Computed values

tetragonal Zr4AuAs (P4/mcc), Nb_Zr center, sublattice concentration 1/16 by DFT (PBEsol) -> substitution energy 0.72 eV
FeCo8 (I4/mmm), (100) surface, 14.8 Å film by optPBE-vdW -> magnetization M 1.71 μ_B/atom
CoPt7Ni6 (C2/m), Cu substituting for Pt (site 1 of 4), 1 in 21 by DFT (PBEsol) (remark: doubtful) -> net spin magnetic moment per cell 24.3 μ_B
cubic Ba2UCoS6 (Fm-3m), neutral V_U center, 40-atom supercell by DFT (PBEsol) -> avg. 1NN radial relaxation around the defect (+ outward, − inward) -0.027 Å, maximum host-atom displacement 0.218 Å
trigonal PbSn2S3 (11-20) surface (P-3m1), d_slab = 6.1 Å by TASK -> work function Φ 3.59 eV
Ta2Al3, (100)-oriented film, thickness ~9 Å, Ru replacing the outermost Al atoms by HSE06 hybrid DFT -> theoretical VBM–CBM gap 0.00 eV
rhombohedral Sr2PtPd3 (R-3m), neutral V_Pd center, 24-atom supercell by DFT (PBEsol) -> electronic DOS in a window of about ±0.4 eV centered on the Fermi energy 0.465 states/eV per atom
monoclinic MnAl5 (P2_1/m), neutral Al_i center, Al-rich limit, 36-atom supercell by DFT-LDA (remark: doubtful: it includes the strain energy of another functional's geometry) -> ΔEf 1.07 eV
RuSn2 (I4/mcm), Ca substituting for Sn, 1 in 16 by HSE06 hybrid DFT -> electronic DOS in a window of about ±0.4 eV centered on the Fermi energy 0.464 states/eV per atom
monoclinic Zr2IrZn (010) surface (P2_1/m), d_slab = 6.5 Å by MACE-MPA-0 (machine-learned potential) -> E_surf 1.67 J/m^2
L21 TiCo2Al, W_Ti center, doped with 25% tungsten by PBEsol+SOC -> electronic DOS in a window of about ±0.4 eV centered on the Fermi energy 0.571 states/eV per atom, net spin magnetic moment per cell 5.934 μ_B, largest atomic spin magnetic moment 0.790 μ_B, largest orbital moment magnitude on any atom 0.033 μ_B
Ti2W (I4/mmm), (110) surface, 9.0 Å film by EAM (force field) -> E_surf 1.71 J/m^2
hexagonal Ca3WN3 (0001) surface (P6_3/m), d_slab = 7.5 Å by DFT (PBEsol) (remark: doubtful: the reference from which the result counts may be unsound) -> E_surf 0.69 J/m^2
tetragonal Y5Pd4In (110) surface (P4/mmm), d_slab = 9.9 Å by N12 (remark: doubtful) -> electronic DOS in a window of about ±0.2 eV centered on the Fermi energy 0.741 states/eV per atom
monoclinic Pd3PtS8 (C2/m) by PET-OMat-S (machine-learned potential) -> V/N 18.0 Å^3/atom
Ti2ZnN MAX phase, Au_Ti center, sublattice concentration 1/16 by r2SCAN meta-GGA -> substitution energy 2.53 eV
HfSnPt2Se8 (P2/m), Fe substituting for Pt (site 2 of 2), 1 in 4 by r2SCAN+rVV10 -> cell length a 6.399 Å, b-axis length 3.757 Å, c 11.68 Å, doped-site bond distance d_avg, averaged over the 6 nearest neighbours 2.510 Å, relative change in volume per atom -1.641 %
hexagonal LiSrP (P6_3/mmc) by PET-MAD-S 1.6 (machine-learned potential) -> formation energy from the elements -1.17 eV atom⁻¹
monoclinic Pd3Ni2 (001) surface (C2/c), d_slab = 8.6 Å by DFT (PBEsol) -> electronic DOS in a window of about ±0.2 eV centered on the Fermi energy 1.642 states/eV per atom, spin polarisation near the Fermi level -76.86 %, largest atomic spin magnetic moment 0.911 μ_B
orthorhombic ZrTiMo2Si4 (Pmm2) by optPBE-vdW -> electronic DOS in a window of about ±0.4 eV centered on the Fermi energy 0.714 states/eV per atom
monoclinic Ag5F6 (010) surface (C2/m), d_slab = 4.9 Å by HISS -> work function Φ 6.11 eV
KMg2Cd2As3 (R-3m) by r2SCAN meta-GGA -> formation energy from the elements -0.60 eV atom⁻¹
BaNbNiAs2 (I-4m2), Bi substituting for As, 1 in 10 by r2SCAN meta-GGA -> electronic DOS in a window of about ±0.4 eV centered on the Fermi energy 0.660 states/eV per atom
Hg2Zn3S5 (Imm2), (010) surface, 9.9 Å film by GAM (remark: doubtful: it includes the strain energy of another functional's geometry) -> E_surf 0.25 J/m^2
tetragonal MgSc2Ru4Al (P4/mmm) by r2SCAN+SOC -> electronic DOS in a window of about ±0.4 eV centered on the Fermi energy 0.937 states/eV per atom
tetragonal MoIrCo3Ni3 (P-4m2), Pt_Ni center (next to 4 Co, 4 Ir and 4 Ni), sublattice concentration 1/12 by r2SCAN meta-GGA -> electronic DOS in a window of about ±0.4 eV centered on the Fermi energy 1.008 states/eV per atom, spin polarisation near the Fermi level -14.58 %, net spin magnetic moment per cell 22.9 μ_B, largest atomic spin magnetic moment 1.662 μ_B
In3AlN4 (Amm2), neutral In vacancy (site 2 of 2), 32-atom cell, from the pure elements by r2SCAN meta-GGA -> ΔEf 6.04 eV
RuNiCu2 (R3m) by HSE06 hybrid DFT (remark: doubtful: the cells may be in different spin or electronic states, so their differences needn't come from the stated change) -> electronic DOS in a window of about ±0.2 eV centered on the Fermi energy 0.530 states/eV per atom
Sc3Bi2Te (C2/c) by r2SCAN meta-GGA -> crystal density 7.059 g/cm3, ⟨dNN⟩ 2.975 Å, cell length a 7.316 Å, b-axis length 12.69 Å, c 7.315 Å, ∠(a, c) of the conventional cell 109.5 °
orthorhombic GdTe3 (gadolinium tritelluride) (Cmcm), two-dimensional (2D) nanosheet, layer count 2 by r2SCAN+D3(BJ) -> work function Φ 5.09 eV
MoSi (P4/nmm), neutral B interstitial, 32-atom cell by r2SCAN+SOC -> electronic DOS in a window of about ±0.4 eV centered on the Fermi energy 0.351 states/eV per atom
tetragonal ZrTiAs (I4/mmm) by HSEsol -> V/N 17.1 Å^3/atom